We ran r²SCAN on B1 F1 Li2 O2 [Pmc2₁] and found that its volumetric mass density is 2.21 g/cm3, its formation energy ΔEcp relative to the most competing phases is 30 meV/atom and its atomisation energy per atom is 5.39 eV per atom.
When K2 Ni1 P2 [Cmcm] is calculated with r²SCANh, the theoretical minimum direct band gap is 1.53 eV and the volumetric mass density is 2.71 g/cm3.